clean Ge(001) 2×1, reaction SiH2Cl2(g) → SiHCl2* + H* (dissociative adsorption; SiHCl2 goes to the Ge atom and H to the Ga atom) at the two atoms of one dimer (bare Ge and bare Ga), lateral cell area of 2.56 nm² / rev-vdW-DF2//r2SCAN+rVV10 (remark: r2SCAN+rVV10 missed its lab check on barriers; a lower path may exist) / activation barrier (from the adsorbed state) 0.80 eV / transition-state energy (relative to the separated reactants) 0.32 eV / reverse barrier 1.20 eV / overall barrier (largest rise from any state to a later one) 0.80 eV
CuInP$_2$Se$_6$ monolayer with the CuInP$_2$S$_6$ prototype structure, at -4% biaxial strain, relaxed from a polar start, dipole pointing down / HSE06 on r2SCAN+rVV10 geometries (remark: not checked against measurements; it has no polar well) / electrostatic potential step (vacuum above minus below) -0.008 V
hydroxylated bixbyite Y2O3(111), with 3.1 bridging OH per nm², reaction O-H* + WF6 → O-WF5* + HF (first ligand exchange), 1.94 nm² cell / ωB97M-V//r2SCAN+rVV10 (remark: r2SCAN+rVV10 missed its lab check on barriers; a higher saddle may lie on the way; a more strongly bound state lies off this path; other bonds change too) / activation barrier (from the adsorbed state) 1.76 eV
In$_2$O$_3$ in the amorphous phase, In atom (bonded to 6 O at 2.10 to 2.28 Å) (the lower in coupling of 2 such), quenched, defect-free, sample ID 7 / r2SCAN with semicore states (remark: such values missed their lab check, which had only other elements; a learned potential made the glass) / quadrupole coupling C_Q of ¹¹⁵In -155 MHz
Mo3Si in Pm-3n, free-standing 0.92 nm thick (100) film, 7 atomic layers, both faces Mo/Si-terminated, 300 K, current along the more conductive in-plane <100> axis / RPBE on rescaled r2SCAN geometries (remark: not checked against measurements) / ballistic conductance per width 8.45 G₀/nm / ballistic conductance per cross-sectional area 0.709 ×10¹⁵ S/m² / ratio to the bulk's ballistic conductance per area 0.882 / ratio to the bulk's conductivity (at the same constant relaxation time) 0.579
monoclinic ScAl$_7$N$_8$ in No. 8, Sr substituting for Al, alloy with ordered site occupancy, 2a crystallographic site with 4 adjacent nitrogen atoms, 1.91 Å away on average / r2SCAN with HSE06 band edges + a polaron self-interaction correction (remark: such peaks were too low in GaN; this method missed its lab check on levels) / emission peak if radiative (electron capture at charge 0) 3.05 eV
a-HfO$_2$ functionalized with OH at 6.7 groups/nm², Si atom (bonded to 4 Br, and to 2 O of the surface) of intact adsorbed SiBr4, adsorbed at an areal density of 0.84/nm² / r2SCAN on r2SCAN+rVV10 geometries (remark: one small patch, and a learned potential made the glass; at best metastable, as a reacted form is lower) / Bader charge of Si (ground state) 2.72 e / Bader charge of Si (with the core hole, counting its charge) 1.94 e / adsorbate's gain of Bader electrons with the core hole (which overstates the charge transfer) 0.37
amorphous GeSe, reaction Ge-Se + H2O → Ge-OH + H-Se of one molecule with one Ge-Se bond, at one 2.47 Å bond picked as typical, with the attacked Ge bonded to 2 Se and 2 Ge, and the leaving Se to 3 Ge at angles of 111° and 116° to the bond, at the transition state / r2SCAN+rVV10 (remark: a learned potential made the glass) / Bader charge of the attacked Ge 0.79 e / Bader charge of the leaving Se -0.54 e / Bader charge of the molecule's O -1.24 e / Bader charge of the transferred H 0.22 e
wurtzite GaN in P63mc, Be on Ga's site next to a vacancy of Ga, charge -2, spin 1, about C1 symmetry / DD-PBE0 on HSE06 geometries / net spin on all the Be atoms 0.00 electrons / net spin on all the Ga atoms -0.01 electrons / net spin on all the N atoms 2.02 electrons
TiN in Fm-3m, (221) surface, unreconstructed, vicinal to Ti-ended (111), lowest-energy edge termination in PBEsol at midway chemical potentials, whose least coordinated atom is Ti with 3 neighbours, with 0.67 more N atoms per period than the crystal and its terraces would have / RPBE on rescaled PBEsol geometries (remark: not checked against measurements) / work function 3.9 eV; vs expt.: TiN (Fm-3m): work function = 3.74 eV (approximate value)
180° DW on (100) in o-Hf$_{0.5}$Zr$_{0.5}$O$_2$ (Pca21), with the tetragonal pattern kept and the polar layers shifted by half a cell, cations ordered in planes that alternate along c, at -2% biaxial strain across the polar axis / LDA on r2SCAN+rVV10 geometries (remark: not checked against measurements; no true barrier, as the top lies below an end in this method) / barrier for the whole wall to move one step (with oxygen staying in its cation tetrahedron) -2.0 mJ/m²
amorphous oxide of Ga and Zn in the atomic ratio 2:1, O atom (bonded to 2 Ga and 2 Zn; to 1 Ga and 2 Zn without the defect; 2.59 Å from the defect) at interstitial H (charge -1; as a hydroxyl; nearest metals Ga at 2.4 Å, Ga at 2.4 Å, Ga at 2.7 Å, Zn at 2.8 Å and Ga at 3.1 Å) / HSE06 on r2SCAN geometries (remark: such values missed their lab check; a learned potential made the glass; metals trap two of the electrons; includes a lasting rearrangement of the glass) / quadrupole coupling C_Q of ¹⁷O -3.00 MHz
the reaction SiHI2* → SiI2* + H* on Mo/Si-terminated tetragonal MoSi2(110) / r2SCAN+rVV10//rev-vdW-DF2 (remark: the same calculation in rev-vdW-DF2 missed its lab check) / activation barrier from the adsorbed reactant 0.91 eV
gas-phase protolysis of the vanadium complex V(N(CH$_3$)$_2$)4 by CH$_3$OH to give V(N(CH$_3$)$_2$)3(CH$_3$O) + HN(CH$_3$)$_2$ / PW6B95-D3(BJ)//ωB97X-D3(BJ) (remark: the same calculation in ωB97M-V missed its lab check on transition metals' reaction enthalpies) / reaction enthalpy at 298 K -38.5 kJ/mol
C in Fd-3m, Al on C's site next to O on C's site, charge 0, spin 1/2, about Cs symmetry, nucleus: Al with 1 O at 1.71 Å and 3 C at 1.77 to 1.80 Å, part of the defect, 2.66 Å from the atom with the most spin / DD-PBE0 on HSE06 geometries / quadrupole coupling eQVzz/h of ²⁷Al 23.6 MHz / net spin on the atom (in its Voronoi cell) 0.008 electrons
the reaction Mo(CH2CHCHCH2)3(g) + 3 H2(g) → Mo(s) + 6 C2H4(g) / rev-vdW-DF2 (remark: this method missed its lab check, putting depositions too far uphill) / electronic reaction energy 0.21 eV / reaction free energy with each gas at 1 bar (200 °C) -1.81 eV / reaction free energy with each gas at 1 bar (300 °C) -2.28 eV / reaction free energy with each gas at 1 bar (400 °C) -2.73 eV
aqueous Ta–N bond cleavage by H$_2$O$_2$ (O–O bond intact) in the TaO(OH)$_2$-NHTaO(OH)$_2$ cluster model of an oxidized tantalum nitride surface, 3 additional explicit H₂O, etchant at 1 mol L⁻¹, path starting with binding of the new group at the metal center / ωB97M-V/SMD//B3LYP-D4 (remark: this method missed its lab check; includes the metal's uptake of water; the metal may hold too few waters; forms with a further bridge, which can be much lower, were left out) / electronic energy of the reactant complex relative to the separated reactants -184.3 kJ/mol / electronic energy of the first transition state relative to the separated reactants (Ta-O forms) -173.5 kJ/mol / electronic energy of the first intermediate relative to the separated reactants (with the bond whole and a new group other than water on the metal) -190.9 kJ/mol / electronic energy of the second intermediate relative to the separated reactants (with the bond whole and a new group other than water on the metal) -192.6 kJ/mol / electronic energy of the third transition state relative to the separated reactants (Ta-N breaks) -147.3 kJ/mol
gaseous Hf(CH3O)3I / ωB97X-D3(BJ) / dipole moment 3.94 D
bimolecular gas-phase exchange SnCl$_2$ + SiH(CH$_3$)$_3$ → SnHCl + SiCl(CH$_3$)$_3$ / transition-state theory with Eckart tunneling on r2SCAN-D4//ωB97X-D3(BJ) (remark: not checked against measurements) / log10 of the rate constant in cm³ molecule⁻¹ s⁻¹ (100 °C, high-pressure limit) -22.6 / log10 of the rate constant in cm³ molecule⁻¹ s⁻¹ (200 °C, high-pressure limit) -21.0 / log10 of the rate constant in cm³ molecule⁻¹ s⁻¹ (300 °C, high-pressure limit) -19.9 / log10 of the rate constant in cm³ molecule⁻¹ s⁻¹ (400 °C, high-pressure limit) -19.1
initially bare ZrN(100), after replacing 1.2 N per nm² by O, 0.84 nm² cell / RPBE//r2SCAN+rVV10 / work function 2.11 eV / change in work function from the unmodified surface -0.01 eV
zinc-blende InP, Au substituting for In, minimum-energy configuration at every charge state / DD-r2SCAN / relaxation volume (charge -2, Fermi level at the valence band top) -6.5 Å³ / relaxation volume (charge -2, Fermi level at the conduction band bottom) -34.6 Å³ / slope of the formation energy with tensile biaxial strain in the (001) plane (charge -2, Fermi level at the valence band top) 26 meV/% / slope of the formation energy with tensile strain under uniaxial stress along [110] (charge -2, Fermi level at the valence band top) 13 meV/%
low quartz (SiO$_2$), P substituting for Si adjacent to P substituting for Si, N↑ − N↓ equivalent to 0 μB at q = +2 and 1 μB at q = +1 / DD-r2SCAN (remark: one charge is never the lowest (negative U); the pair isn't bound at some charges; one vibration describes it poorly; such barriers missed their lab check, and real ones can be far lower) / classical capture barrier from the configuration-coordinate curves (hole capture at charge +1) 0.74 eV
amorphous Ga-Zn oxide (Ga:Zn = 5:1), O atom (neighbours Ga at 1.80 Å (which has 4 O), Ga at 1.81 Å (4 O); 3.35 Å from the defect) at an O vacancy (charge 0; the missing O was bonded to 3 Ga; nearest metals Ga at 1.5 Å, Ga at 1.7 Å, Ga at 2.4 Å, Ga at 3.1 Å and Ga at 3.4 Å), 1 eV broadening, energy scale calibrated to ZnO's measured peak / LAK with a full core hole on r2SCAN geometries (remark: such values missed their lab check; a learned potential made the glass) / onset of the O K-edge absorption (where the cross-section reaches 0.25 Mb) 531.86 eV / centroid of the O K-edge absorption (over 528 to 548 eV) 538.17 eV / peak energy of the O K-edge absorption (1st of 3 peaks) 536.0 eV / peak energy of the O K-edge absorption (2nd of 3 peaks) 538.2 eV / peak energy of the O K-edge absorption (3rd of 3 peaks) 545.4 eV
clean Cu(111) surface, C atom (in C5H4; bonded to H and 2 C, and to Cu of the surface; one of 4 alike) of the adsorbed product of the step C5H5* → C5H4* + H* (earlier: Cp is adsorbed alone), adsorbed at an areal density of 1.14/nm² / RPBE ΔSCF on r2SCAN+rVV10 geometries (remark: not checked against measurements; the product may have lower forms) / core-level C 1s binding-energy shift (relative to C bonded to H and 2 C in gaseous CpH, C-C 1.35 to 1.46 Å, after adding the adsorbate-free surface's work function) -2.01 eV